Calculated properties

PET-OMat-S (machine-learned potential) gives Mg3Y6AlIn2 in Immm, No. 71 a shear modulus (VRH average) of 29.50 GPa, a Young's modulus (Voigt–Reuss–Hill average) of 74.34 GPa, a maximum zone-centre vibrational frequency of the computational cell of 232.2 1/cm, a formation energy referenced to the Fm-3m phases of MgY2Al and MgY2In of -0.587 meV atom⁻¹, a ν_VRH of 0.260 and a longitudinal sound velocity vl (polycrystalline) of 4.454 km/s.

PET-OMAD-S (machine-learned potential) gives Sr2AgMg in Amm2, No. 38 a shear modulus (VRH average) of 9.05 GPa, a Young's modulus (Voigt–Reuss–Hill average) of 23.85 GPa, a ν_VRH of 0.318, a longitudinal sound velocity vl (polycrystalline) of 2.998 km/s, a polycrystalline transverse sound velocity of 1.550 km/s and a Debye temperature derived from elastic moduli of 159.6 K.

PET-OMat-S (machine-learned potential) gives Cu2CdGeSe2Te2 in Fmm2, No. 42 a shear modulus (VRH average) of 19.30 GPa, a Young's modulus (Voigt–Reuss–Hill average) of 51.30 GPa, a ν_VRH of 0.329, a longitudinal sound velocity vl (polycrystalline) of 3.659 km/s, a polycrystalline transverse sound velocity of 1.847 km/s and a Debye temperature derived from elastic moduli of 206.5 K.

DFT-r2SCAN gives GeSi5C6 in Pmm2, No. 25 a shear modulus (VRH average) of 196.1 GPa, a Young's modulus (Voigt–Reuss–Hill average) of 453.9 GPa, a ν_VRH of 0.157, a hardness (Vickers, empirical estimate) of 29.61 GPa and a longitudinal sound velocity vl (polycrystalline) of 11.37 km/s.

DFT-PBEsol predicts that half-Heusler LiAlSn in F-43m has a shear modulus (VRH average) of 32.90 GPa, a Young's modulus (Voigt–Reuss–Hill average) of 80.25 GPa, a single-crystal elastic constant C11 of 81.00 GPa, a single-crystal elastic constant C12 of 31.02 GPa, a single-crystal elastic constant C44 of 39.55 GPa and a ν_VRH of 0.220.

MACE-MPA-0 (machine-learned potential) gives Sr2AgAs in R-3m, No. 166 a shear modulus (VRH average) of 10.37 GPa, a Young's modulus (Voigt–Reuss–Hill average) of 27.60 GPa, a single-crystal elastic constant C11 of 47.77 GPa, a single-crystal elastic constant C12 of 16.31 GPa, a single-crystal elastic constant C13 of 21.36 GPa and a single-crystal elastic constant C33 of 33.56 GPa.

DFT-PBEsol gives NaBaSrO6I in R3 a shear modulus (VRH average) of 22.81 GPa, a Young's modulus (Voigt–Reuss–Hill average) of 59.16 GPa, a single-crystal elastic constant C11 of 78.36 GPa, a single-crystal elastic constant C12 of 23.83 GPa and a single-crystal elastic constant C13 of 35.94 GPa.

PET-MAD-S 1.6 (machine-learned potential) predicts that Ru3InSi2 in P4/mmm has a shear modulus (VRH average) of 103.9 GPa, a Young's modulus (Voigt–Reuss–Hill average) of 264.3 GPa, a single-crystal elastic constant C11 of 375.1 GPa, a single-crystal elastic constant C12 of 108.8 GPa, a single-crystal elastic constant C13 of 111.3 GPa and a single-crystal elastic constant C33 of 329.8 GPa.

PET-OMAD-S (machine-learned potential) gives CsLiTeBr4Cl2 in C2 a shear modulus (VRH average) of 3.98 GPa, a Young's modulus (Voigt–Reuss–Hill average) of 10.71 GPa, a maximum zone-centre vibrational frequency of the computational cell of 278.0 1/cm, a formation energy referenced to the P312 phases of CsLiTeCl6 and CsLiTeBr6 of -1.122 meV atom⁻¹, a ν_VRH of 0.346 and a longitudinal sound velocity vl (polycrystalline) of 2.229 km/s.

SevenNet-0 (machine-learned potential) gives Zr2FeGe in P21/m, No. 11 a shear modulus (VRH average) of 27.28 GPa, a Young's modulus (Voigt–Reuss–Hill average) of 76.41 GPa, a ν_VRH of 0.400, a longitudinal sound velocity vl (polycrystalline) of 4.796 km/s, a polycrystalline transverse sound velocity of 1.955 km/s and a Debye temperature derived from elastic moduli of 251.0 K.

DFT-PBEsol predicts that BeCdPb2P4 in I-4 has a shear modulus (VRH average) of 31.55 GPa, a Young's modulus (Voigt–Reuss–Hill average) of 81.11 GPa, a single-crystal elastic constant C11 of 88.82 GPa, a single-crystal elastic constant C12 of 49.64 GPa, a single-crystal elastic constant C13 of 48.82 GPa and a single-crystal elastic constant C33 of 95.23 GPa.

DFT-PBEsol gives Cd5ZnS4Se2 in Cm a shear modulus (VRH average) of 18.09 GPa, a Young's modulus (Voigt–Reuss–Hill average) of 49.29 GPa, a ν_VRH of 0.362, a longitudinal sound velocity vl (polycrystalline) of 4.052 km/s, a polycrystalline transverse sound velocity of 1.883 km/s and a Debye temperature derived from elastic moduli of 216.6 K.

MACE-MPA-0 (machine-learned potential) gives RbErTe2 in R-3m, No. 166 a shear modulus (VRH average) of 15.71 GPa, a Young's modulus (Voigt–Reuss–Hill average) of 39.27 GPa, a single-crystal elastic constant C11 of 53.56 GPa, a single-crystal elastic constant C12 of 12.92 GPa, a single-crystal elastic constant C13 of 15.40 GPa and a single-crystal elastic constant C33 of 41.75 GPa.

MACE-MPA-0 (machine-learned potential) predicts that TaHfV2N4 in Pmm2, No. 25 has a shear modulus (VRH average) of 114.0 GPa, a Young's modulus (Voigt–Reuss–Hill average) of 303.7 GPa, a ν_VRH of 0.332, a longitudinal sound velocity vl (polycrystalline) of 6.566 km/s, a polycrystalline transverse sound velocity of 3.296 km/s and a Debye temperature derived from elastic moduli of 507.0 K.

PET-OMat-S (machine-learned potential) gives Au2NiGa in P4/mmm a shear modulus (VRH average) of 29.71 GPa, a Young's modulus (Voigt–Reuss–Hill average) of 83.13 GPa, a single-crystal elastic constant C11 of 180.8 GPa, a single-crystal elastic constant C12 of 108.0 GPa, a single-crystal elastic constant C13 of 125.1 GPa and a single-crystal elastic constant C33 of 156.1 GPa.

DFT-PBEsol predicts that ordered MgSi0.5Ge0.5O3 in C2/m, No. 12 has a shear modulus (VRH average) of 95.21 GPa, a Young's modulus (Voigt–Reuss–Hill average) of 245.5 GPa, a maximum zone-centre vibrational frequency of the computational cell of 768.1 1/cm, a formation energy referenced to the Cmcm phases of MgSiO3 and MgGeO3 of 9.088 meV atom⁻¹, a ν_VRH of 0.289 and a longitudinal sound velocity vl (polycrystalline) of 8.266 km/s.